First-principles data

Q: What does r2SCAN give for O-site F (F_O) (site 4 of 5) in ScAlTiO5 (Cmc2_1, no. 36) (1 of 30 replaced)?
A: The M_tot per cell is 1 μ_B and the highest spin moment of any atom is 0.620 μ_B.

Task: estimate the HSE06 result for Zn-site Cd (Cd_Zn) in ZnInAsSe (R3m, no. 160) (1 of 7 replaced) (remark: doubtful: it includes the strain energy of another functional's geometry).
Answer: ΔE_sub 0.08 eV

Task: estimate the PBEsol result for a neutral Se antisite on the Ni site (Se_Ni) (6-fold site) in PdNi5Se8 (I-4m2, no. 119) (supercell size: 28 atoms).
Answer: density of states N(E) averaged over approximately E_F ± 0.4 eV 0.605 states/eV per atom

Q: What does r2SCAN give for the (11-20) rhombohedral BaBiO3 surface (R-3, no. 148) (slab thickness = 12.4 Å)?
A: The ionization potential is 5.02 eV.